Calculated properties

We ran HSE06 on r²SCAN geometries on an O atom (bonded to 1 In and 3 Zn; 2.90 Å from the defect) at an O vacancy (charge 0; the missing O was bonded to 4 Zn; nearest metals Zn at 1.6 Å, Zn at 1.7 Å, Zn at 1.8 Å, Zn at 2.4 Å and Zn at 3.4 Å) in amorphous indium zinc oxide with an atomic In:Zn ratio of 1:2 (remark: such values missed their lab check; a learned potential made the glass) and found that its ¹⁷O quadrupole coupling constant (C_Q) is 2.10 MHz.
We ran r²SCAN on an O atom (bonded to 3 In and 1 Zn; to 3 In without the defect; 3.05 Å from the defect) at an O vacancy (charge 0; the missing O was bonded to 4 In; nearest metals In at 1.9 Å, In at 2.3 Å, In at 2.5 Å, In at 2.7 Å and Zn at 3.1 Å) in amorphous indium zinc oxide with an atomic In:Zn ratio of 5:1 (remark: such values missed their lab check; a learned potential made the glass; it may ionize in a larger cell) and found that its ¹⁷O quadrupole coupling constant (C_Q) is -2.98 MHz and its asymmetry parameter of the nuclear quadrupole interaction is 0.28.